Computed values

amorphous In-Ga-Zn oxide (In:Ga:Zn = 2:3:1), Ga atom (bonded to 4 O; 3.38 Å from the defect) at interstitial H (charge +1; as a hydroxyl; nearest metals Ga at 2.5 Å, In at 2.6 Å, Ga at 2.7 Å, In at 2.9 Å and Ga at 2.9 Å) by HSE06 on r²SCAN geometries (remark: such values missed their lab check; a learned potential made the glass; the sign means little, as η is near 1) => C_Q (e²qQ/h) of ⁷¹Ga 13.0 MHz
monoclinic hafnia, Ta–C defect pair (Ta_Hf–C_O), charge +2, spin 1/2, on the O site with 3 Hf at a mean 2.08 Å, about C1 symmetry, nucleus: Ta with 6 O at 1.98 to 2.19 Å and 1 C at 2.05 Å, part of the defect, 2.05 Å from the atom with the most spin by HSE => atomic spin population (Voronoi partitioning) 0.047 electrons, s-projected spin magnetization within the atom's PAW sphere 0.007 electrons, local p-channel spin population (PAW-sphere projection) 0.001 electrons, integrated d spin density inside the atomic PAW sphere 0.040 electrons, atomic f spin population ρ_f (PAW sphere) 0.005 electrons
a-SiO2 (4.1 OH/nm²), V atom (in ClOV; bonded to O and Cl, and to 2 O of the surface) of the adsorbed product of the step O-H* + O-VOCl2* → (O)2VOCl* + HCl (earlier: VOCl3 binds at O-H and loses Cl as HCl), θ = 0.69 nm⁻² by r²SCAN on r²SCAN+rVV10 geometries (remark: one small patch, and a learned potential made the glass; the surface is metastable, as it has a lower form; the product may have lower forms) => ground-state Bader charge of V 2.15 e
substitutional C on an Si site at the coincidence interface between tetragonal MoSi2(110) and TiN(001), 1.06 nm² of interface per solute atom, surface cell ratio 6:12, relative rotation 1.7°, residual TiN strain 2.7% / -3.8% by r²SCAN (remark: not checked against measurements; an idealized interface, with no sites tried inside the TiN) => surface segregation energy from a substitutional site in bulk MoSi2 to the TiN fracture surface (negative if favorable) -0.44 eV
amorphous Ga-Zn-O with Ga:Zn = 2:1, Ga atom (with a share of the trapped electrons; neighbours O at 1.86, 1.88 and 2.03 Å; nearest metal Ga at 2.39 Å; 1.89 Å from the defect) at an O vacancy (charge 0; the missing O was bonded to 3 Ga; nearest metals Ga at 1.4 Å, Ga at 1.9 Å, Ga at 2.7 Å, Zn at 3.2 Å and Ga at 3.5 Å) by LAK on r²SCAN geometries (remark: such values missed their lab check; a learned potential made the glass; the sign means little, as η is near 1) => C_Q (e²qQ/h) of ⁷¹Ga -32.2 MHz, quadrupolar asymmetry 0.95
amorphous Ga-Zn-O with Ga:Zn = 1:5, Zn atom (neighbours O at 1.89, 1.92 and 1.97 Å; nearest metal Zn at 2.82 Å; 2.06 Å from the defect) at an O vacancy (charge +2; the missing O was bonded to 4 Zn; nearest metals Zn at 2.1 Å, Zn at 2.4 Å, Zn at 2.6 Å, Zn at 3.0 Å and Ga at 3.2 Å) by LAK on r²SCAN geometries (remark: such values missed their lab check; a learned potential made the glass; includes a lasting rearrangement of the glass) => electric quadrupole interaction constant C_Q(⁶⁷Zn) 51.8 MHz, quadrupolar asymmetry 0.21
gallium(III) nitride, substitutional Rh impurity at the Ga site (Rh_Ga), charge -1, spin 3/2, about C3v symmetry, nucleus: Ga with 4 N at 1.93 to 1.95 Å, 6.38 Å from the atom with the most spin, mean of 6 alike by r²SCAN on HSE06 geometries (remark: the isotropic part lacks core polarization; in a test radical the isotropic part was over 25% off the all-electron value) => gallium-69 contact hyperfine constant 3.13 MHz, b(⁶⁹Ga) (axial hf term, A∥ = a + 2b) 0.18 MHz
bare tetragonal SrTiO3(001), TiO2-ended, ordered monolayer of the sulfonic acid C4H10O3S (R-SO3H → RSO3* + H*, R = butyl, H* on a surface anion), 3.3 molecules/nm², 1 per cell by rev-vdW-DF2 (remark: this kind of calculation missed its lab check; such changes were mostly too negative) => surface-dipole contribution to the work function change on coating (vacuum-level step, no band bending) 0.56 eV
amorphous In-Ga-Zn oxide (In:Ga:Zn = 4:2:3), O atom (bonded to 1 In and 2 Zn; to 2 In and 2 Zn without the defect; 3.04 Å from the defect) at an O vacancy holding one H (charge -1; as H on metal; the missing O was bonded to 3 In and 1 Zn; nearest metals In at 2.0 Å, In at 2.0 Å, Zn at 2.3 Å, In at 2.7 Å and Zn at 3.2 Å) by r²SCAN (remark: such values missed their lab check; a learned potential made the glass; it may ionize in a larger cell; metals trap two of the electrons, and in HSE06 such forms are almost never as stable as charge +1) => electric quadrupole coupling constant C_Q of the O-17 nucleus 3.15 MHz, quadrupolar asymmetry 0.43
bare AlN(10-10), Ta atom (in C8H24N4Ta; bonded to 4 N, and to N of the surface) of reacted Ta(NMe2)5 (split into C8H24N4Ta (on Al and N) and C2H6N (on Al)), coverage 0.59 per nm² by r²SCAN ΔSCF on r²SCAN+rVV10 geometries (remark: its lab check passed, but had no case like this; its calibration, in a metal, may not carry over; other products may be lower; less sure, as electrons probably drifted into a level that the hole pulls down; less sure for a transition metal in a compound) => Ta 4f7/2 core-level binding energy (CLBE, from the surface's pre-adsorption vacuum level, aligned to one measured peak) 31.02 eV
theta-aluminum oxide, Si–Ga defect pair (Si_Al–Ga_Al), charge -1, C1 symmetry, atom: the defect's Si, with 4 O and 1 Ga as neighbours by r²SCAN => maximum eigenvalue of the atom's 3×3 on-site Hessian block (all other atoms frozen) 38.5 eV/Å², on-site force constant along the intermediate principal axis (all other atoms fixed) 25.1 eV/Å², smallest eigenvalue of the on-site force-constant matrix with all other atoms held fixed 22.5 eV/Å²
ordered Si0.5Ge0.5 (space group F-43m), silicon recoil atom, PKA coordinated by 4 Ge, 144-atom supercell, 0 K, recoil direction [-1 0.15 0.55], 46° from the direction to a bonded neighbor, impact parameter 1.1 Å with the Ge atom 4.5 Å ahead by r²SCAN molecular dynamics => highest kinetic energy reached by any atom except the primary knock-on atom after a recoil of 20.6 eV 4.4 eV, highest kinetic energy reached by any atom except the primary knock-on atom after a recoil of 24.8 eV 7.1 eV, highest kinetic energy reached by any atom except the primary knock-on atom after a recoil of 27.1 eV 8.6 eV, highest kinetic energy reached by any atom except the primary knock-on atom after a recoil of 29.7 eV 10.4 eV, highest kinetic energy reached by any atom except the primary knock-on atom after a recoil of 35.7 eV 14.6 eV, highest kinetic energy reached by any atom except the primary knock-on atom after a recoil of 42.8 eV 19.7 eV